When HNO3 [P21/c] is calculated with r2SCAN+rVV10, the mean N Bader volume is 5.5 Å³, the mean H Bader volume is 1.4 Å³ and the mean O Bader volume is 14.6 Å³.
We ran r2SCAN meta-GGA on strontium copper iridium oxide (Sr3CuIrO6) [C2/c] and found that its mean Sr Bader volume is 16.1 Å³, its mean Cu Bader volume is 11.8 Å³, its mean Ir Bader volume is 11.8 Å³ and its mean O Bader volume is 13.3 Å³.
When PdAg3 intermetallic [I4/mmm] is calculated with r2SCAN meta-GGA, the mean Pd Bader volume is 17.3 Å³ and the mean Ag Bader volume is 16.4 Å³.
We ran r2SCAN meta-GGA on lanthanum palladium oxide (La5Pd2O12) [C2/m] and found that its mean La Bader volume is 18.9 Å³, its mean Pd Bader volume is 10.9 Å³ and its mean O Bader volume is 14.6 Å³.
We ran r2SCAN+U on Zn2FeTeO6 [P1] and found that its mean Zn Bader volume is 9.3 Å³, its mean Fe Bader volume is 9.5 Å³, its mean Te Bader volume is 8.6 Å³ and its mean O Bader volume is 12.1 Å³.
We ran r2SCAN meta-GGA on nickel palladium silicide (Ni2PdSi2) [C2/m] and found that its mean Ni Bader volume is 11.2 Å³, its mean Pd Bader volume is 15.7 Å³ and its mean Si Bader volume is 11.4 Å³.
When potassium cobalt oxide (K3CoO3) [P63/m] is calculated with r2SCAN+U, the mean K Bader volume is 20.5 Å³, the mean Co Bader volume is 14.8 Å³ and the mean O Bader volume is 19.1 Å³.
We ran r2SCAN+rVV10 on rubidium gold oxide (Rb5AuO2) [Cmcm] and found that its mean Rb Bader volume is 29.9 Å³, its mean Au Bader volume is 49.5 Å³ and its mean O Bader volume is 21.7 Å³.
We ran r2SCAN meta-GGA on tantalum cobalt arsenide (Ta4Co5As5) [I-4] and found that its mean Ta Bader volume is 13.9 Å³, its mean Co Bader volume is 13.1 Å³ and its mean As Bader volume is 20.1 Å³.
We ran r2SCAN meta-GGA on SrTe2O5 [P21/c] and found that its mean Sr Bader volume is 17.3 Å³, its mean Te Bader volume is 22.1 Å³ and its mean O Bader volume is 17.4 Å³.
When beta-B2O3 is calculated with r2SCAN meta-GGA, the mean B Bader volume is 1.1 Å³ and the mean O Bader volume is 11.7 Å³.
When cesium thallium molybdenum chloride (Cs2TlMoCl6) [Fm-3m] is calculated with r2SCAN+U+rVV10, the mean Cs Bader volume is 41.1 Å³, the mean Tl Bader volume is 27.8 Å³, the mean Mo Bader volume is 13.9 Å³ and the mean Cl Bader volume is 32.8 Å³.
When InAg2SiTe4 [Fmm2] is calculated with r2SCAN+rVV10, the mean Ag Bader volume is 25.0 Å³, the mean In Bader volume is 28.1 Å³, the mean Si Bader volume is 17.5 Å³ and the mean Te Bader volume is 39.1 Å³.
We ran r2SCAN+rVV10 on C5H4N4S [Ibam] and found that its mean C Bader volume is 8.2 Å³, its mean H Bader volume is 4.4 Å³, its mean N Bader volume is 14.0 Å³ and its mean S Bader volume is 34.5 Å³.
When Ni3PtO2(BO3)2 [C2/m] is calculated with r2SCAN+U, the mean Ni Bader volume is 8.8 Å³, the mean Pt Bader volume is 12.3 Å³, the mean B Bader volume is 1.6 Å³ and the mean O Bader volume is 11.6 Å³.
We ran r2SCAN meta-GGA on SrAg2F8 [I422] and found that its mean Ag Bader volume is 14.2 Å³, its mean Sr Bader volume is 16.5 Å³ and its mean F Bader volume is 15.5 Å³.